DFT results

HfSn in P2₁3 | PBEsol | density 11.26 g cm⁻³ | energy relative to the most stable decomposition products 103 meV per atom | electronic DOS g(E_F) 0.89 per eV per atom
Ag2O3 in Fdd2 | r²SCAN+rVV10 | density 7.15 g cm⁻³ | energy relative to the most stable decomposition products 71 meV per atom | cohesive energy E_c 3.05 eV atom⁻¹; vs lab value: density 7.084 g/cm³
Cd₄Ga₂O₇ in P6₃/mmc | r²SCAN | density 6.57 g cm⁻³ | energy relative to the most stable decomposition products 177 meV per atom | cohesive energy E_c 3.70 eV atom⁻¹
Ag₂GeTe₃ in Cc | r²SCAN | density 5.94 g cm⁻³ | cohesive energy E_c 2.83 eV atom⁻¹
In2Zr3Te6 in C2/m, no spin | r²SCAN | density 6.04 g cm⁻³ | cohesive energy E_c 4.05 eV atom⁻¹ | electronic DOS g(E_F) 0.466 per eV per atom
Hg₃In₄S in R3̄m | r²SCAN+rVV10 | density 9.27 g cm⁻³ | energy relative to the most stable decomposition products 11 meV per atom | cohesive energy E_c 2.17 eV atom⁻¹ | electronic DOS g(E_F) 0.26 per eV per atom
Co3AlO6 in R3 | r²SCAN+U | density 5.85 g cm⁻³ | energy relative to the most stable decomposition products 43 meV per atom
Li₃Zn₂SbO₆ in C2/m | r²SCAN | density 5.32 g cm⁻³ | energy relative to the most stable decomposition products 13 meV per atom | cohesive energy E_c 4.15 eV atom⁻¹
Zr₆N₂H in Pnnm | r²SCAN | density 6.52 g cm⁻³ | energy relative to the most stable decomposition products 31 meV per atom | cohesive energy E_c 6.12 eV atom⁻¹ | electronic DOS g(E_F) 0.54 per eV per atom
Mn₅Ga₂Si in Cmcm | r²SCAN | density 6.53 g cm⁻³ | energy relative to the most stable decomposition products 29 meV per atom | cohesive energy E_c 3.54 eV atom⁻¹ | electronic DOS g(E_F) 0.47 per eV per atom
Li₂BiNi₃O₈ in R3̄ | r²SCAN+U | density 5.86 g cm⁻³ | energy relative to the most stable decomposition products 24 meV per atom
2H-YCuO₂ | r²SCAN+rVV10 | density 5.05 g cm⁻³ | energy relative to the most stable decomposition products 38 meV per atom | cohesive energy E_c 6.16 eV atom⁻¹
ZnGa4As4S in R3m | r²SCAN+rVV10 | density 5.11 g cm⁻³ | energy relative to the most stable decomposition products 24 meV per atom | cohesive energy E_c 3.44 eV atom⁻¹
Sr₅Tl₃ in I4/mcm | r²SCAN | density 5.55 g cm⁻³ | energy relative to the most stable decomposition products 17 meV per atom | cohesive energy E_c 2.32 eV atom⁻¹ | electronic DOS g(E_F) 0.61 per eV per atom
LaB₂C₂ in P4/mbm | PBEsol | density 5.41 g cm⁻³ | energy relative to the most stable decomposition products -75 meV per atom | electronic DOS g(E_F) 0.19 per eV per atom
NaGeSbTe3 in P3m1 | r²SCAN+rVV10 | density 5.60 g cm⁻³ | energy relative to the most stable decomposition products 23 meV per atom | cohesive energy E_c 2.93 eV atom⁻¹; vs lab value: Ge0.5Na0.5Sb0.5Te1.5 (alloy, cubic, Fm-3m): density 5.64 g/cm³ (X-ray density, metastable, quenched)